monoclinic CoCu$_{4}$Al$_{5}$ (C2/m, no. 12) by MACE-MPA-0 (machine-learned potential) → bulk modulus B 125 GPa
VMo3 (Fm-3m), at 5 GPa by r²SCAN → bulk modulus B 276 GPa
CuAl3P2Se2 (P-4m2) by GGA-PBEsol → bulk modulus B 79 GPa
cubic Ta$_{7}$Fe (Im-3m, no. 229) by HSE12s → bulk modulus B 200 GPa
orthorhombic Cd$_{2}$GeSe$_{4}$ (Aem2, no. 39) by PET-OMAD-S (machine-learned potential) → bulk modulus B 36 GPa
trigonal MnTiSb$_{2}$ (P-3m1, no. 164), on the lattice of MnHfSb2 by PET-OMat-S (machine-learned potential) → bulk modulus B 44 GPa
tetragonal Ba$_{2}$Mg$_{4}$Cu$_{2}$ZnCd (P4mm, no. 99) by PET-OMat-S (machine-learned potential) → bulk modulus B 33 GPa
trigonal MgPbSnS$_{3}$ (P3m1, no. 156) by r²SCAN → bulk modulus B 64 GPa
monoclinic La$_{3}$Ru$_{2}$Al$_{3}$ (C2/m, no. 12) by PET-OMat-S (machine-learned potential) → bulk modulus B 60 GPa
SrPd2Si2 (P4/nmm) by GGA-PBEsol → bulk modulus B 108 GPa
orthorhombic Zr$_{2}$Ru$_{3}$IrSi$_{2}$Ge (Amm2, no. 38) by PET-OMat-S (machine-learned potential) → bulk modulus B 203 GPa
orthorhombic YMnFeSi$_{2}$ (F222, no. 22), F222 order by PET-OMat-S (machine-learned potential) → bulk modulus B 129 GPa
rhombohedral ScPd$_{2}$Ga$_{4}$ (R-3m, no. 166) by HSE → bulk modulus B 108 GPa
hexagonal TlCuSe (P6$_{3}$/mmc, no. 194) by PET-MAD-S 1.6 (machine-learned potential) → bulk modulus B 46 GPa
tetragonal RuPt$_{6}$Ni (P4/mmm, no. 123) by GGA-PBEsol → bulk modulus B 286 GPa
orthorhombic LaPd$_{4}$Si (Cmmm, no. 65) by MACE-MPA-0 (machine-learned potential) → bulk modulus B 126 GPa
CsTlHg2Sb2 (P-3m1) by vdW-DF2 → bulk modulus B 18 GPa
trigonal BaNbAs$_{2}$O$_{8}$ (P-3m1, no. 164) by MACE-MPA-0 (machine-learned potential) → bulk modulus B 55 GPa
monoclinic Mg$_{2}$N$_{2}$S (C2/m, no. 12) by PET-OMat-S (machine-learned potential) → bulk modulus B 85 GPa
Co2PtPd (P4/nmm) by GGA-PBEsol → bulk modulus B 235 GPa
monoclinic Sr$_{3}$Cd$_{2}$P$_{4}$ (C2/m, no. 12) by GGA-PBEsol → bulk modulus B 55 GPa
hexagonal NiCo$_{5}$Ge$_{3}$ (P6$_{3}$/mcm, no. 193) by PET-OMat-S (machine-learned potential) → bulk modulus B 191 GPa
tetragonal TaPt$_{2}$Ni (I4/mmm, no. 139) by MACE-MPA-0 (machine-learned potential) → bulk modulus B 275 GPa
monoclinic Ti$_{3}$Cr$_{2}$N$_{4}$ (C2/m, no. 12), at 4 GPa by PET-OMAD-S (machine-learned potential) → bulk modulus B 244 GPa
monoclinic Cu$_{3}$Rh$_{2}$PtNi$_{2}$ (Cm, no. 8) by PET-OMat-S (machine-learned potential) → bulk modulus B 186 GPa
Sr2Ir (C2/m) by DFT-LDA → bulk modulus B 37 GPa
rhombohedral KBiSTe (R3m, no. 160) by GGA-PBEsol → bulk modulus B 33 GPa
L12 Pt$_{3}$Ge by rVV10 → bulk modulus B 185 GPa
B2PSb (P3m1) by PET-MAD-S 1.6 (machine-learned potential) → bulk modulus B 136 GPa
tetragonal Ag$_{2}$Rh$_{5}$ (I4/mmm, no. 139) by PET-OMat-S (machine-learned potential) → bulk modulus B 171 GPa
monoclinic La$_{4}$SbP$_{2}$Te (P2/m, no. 10), on the lattice of La4SbP2Se by r²SCAN → bulk modulus B 79 GPa
CrMo3 (Fm-3m), at 5 GPa by optB88-vdW → bulk modulus B 275 GPa